Calculated properties

When TaV$_{5}$Mo$_{4}$ [P4/mmm, No. 123] is calculated with DFT (r2SCAN), the second-order elastic constant C$_{11}$ is 362 GPa, the second-order elastic constant C$_{12}$ is 159 GPa, the second-order elastic constant C$_{13}$ is 162 GPa, the second-order elastic constant C$_{33}$ is 344 GPa, the second-order elastic constant C$_{44}$ is 26.8 GPa and the second-order elastic constant C$_{66}$ is 29.4 GPa.
We ran DFT (r2SCAN) on La$_{4}$Rh$_{3}$Pd [Pmm2, No. 25] and found that its second-order elastic constant C$_{11}$ is 117 GPa, its second-order elastic constant C$_{12}$ is 72.4 GPa, its second-order elastic constant C$_{13}$ is 58.2 GPa, its second-order elastic constant C$_{22}$ is 99.2 GPa, its second-order elastic constant C$_{23}$ is 73.2 GPa and its second-order elastic constant C$_{33}$ is 92.7 GPa.
We ran DFT (r2SCAN) on K$_{2}$Mo$_{2}$O$_{7}$ [P-1, No. 2] and found that its second-order elastic constant C$_{11}$ is 49.1 GPa, its second-order elastic constant C$_{12}$ is 21.3 GPa, its second-order elastic constant C$_{13}$ is 27.3 GPa, its second-order elastic constant C$_{22}$ is 81.7 GPa, its second-order elastic constant C$_{23}$ is 14.2 GPa and its second-order elastic constant C$_{33}$ is 52.2 GPa.
When CoNiSb$_{4}$ [P2/m, No. 10] is calculated with DFT (r2SCAN), the second-order elastic constant C$_{44}$ is 48.0 GPa, the second-order elastic constant C$_{55}$ is 89.6 GPa, the second-order elastic constant C$_{66}$ is 79.8 GPa, the second-order elastic constant C$_{15}$ is -1.8 GPa, the second-order elastic constant C$_{25}$ is -2.5 GPa and the second-order elastic constant C$_{35}$ is 0.8 GPa.
When Sr$_{4}$Ir$_{3}$C$_{5}$ [C2/m, No. 12] is calculated with DFT (r2SCAN), the second-order elastic constant C$_{46}$ is 2.6 GPa.
When YMgRhPt [F-43m, No. 216] is calculated with DFT (r2SCAN) (remark: elastically unstable), the second-order elastic constant C$_{11}$ is 93.6 GPa, the second-order elastic constant C$_{12}$ is 136 GPa and the second-order elastic constant C$_{44}$ is 47.8 GPa.
We ran r2SCAN+rVV10 on C$_{8}$H$_{12}$CdCl$_{2}$N$_{6}$O$_{6}$ [P-1, No. 2] and found that its second-order elastic constant C$_{44}$ is 11.4 GPa, its second-order elastic constant C$_{55}$ is 7.6 GPa, its second-order elastic constant C$_{66}$ is 6.1 GPa, its second-order elastic constant C$_{14}$ is -1.1 GPa, its second-order elastic constant C$_{15}$ is 0.0 GPa and its second-order elastic constant C$_{16}$ is 2.1 GPa.
We ran DFT (r2SCAN) on Sc6CP2S3 [C2/m] and found that its second-order elastic constant C$_{44}$ is 101 GPa, its second-order elastic constant C$_{55}$ is 70.4 GPa, its second-order elastic constant C$_{66}$ is 67.9 GPa, its second-order elastic constant C$_{15}$ is 8.7 GPa, its second-order elastic constant C$_{25}$ is -6.8 GPa and its second-order elastic constant C$_{35}$ is -4.0 GPa.
We ran DFT (r2SCAN) on PtAu$_{3}$ [P-6m2, No. 187] and found that its second-order elastic constant C$_{11}$ is 262 GPa, its second-order elastic constant C$_{12}$ is 160 GPa, its second-order elastic constant C$_{13}$ is 134 GPa, its second-order elastic constant C$_{33}$ is 231 GPa and its second-order elastic constant C$_{44}$ is 19.1 GPa.
When BaRh$_{2}$AsP [Cmcm, No. 63] is calculated with DFT (r2SCAN), the second-order elastic constant C$_{11}$ is 185 GPa, the second-order elastic constant C$_{12}$ is 55.4 GPa, the second-order elastic constant C$_{13}$ is 37.4 GPa, the second-order elastic constant C$_{22}$ is 110 GPa, the second-order elastic constant C$_{23}$ is 58.2 GPa and the second-order elastic constant C$_{33}$ is 198 GPa.
When Y$_{2}$HfTaN$_{4}$ [P2/m, No. 10] is calculated with DFT (r2SCAN), the second-order elastic constant C$_{44}$ is 180 GPa, the second-order elastic constant C$_{55}$ is 181 GPa, the second-order elastic constant C$_{66}$ is 158 GPa, the second-order elastic constant C$_{15}$ is -28.2 GPa, the second-order elastic constant C$_{25}$ is 30.4 GPa and the second-order elastic constant C$_{35}$ is 0.0 GPa.
We ran DFT (r2SCAN) on Ti$_{3}$VC$_{3}$ [Cmcm, No. 63] and found that its second-order elastic constant C$_{44}$ is 141 GPa, its second-order elastic constant C$_{55}$ is 106 GPa and its second-order elastic constant C$_{66}$ is 165 GPa.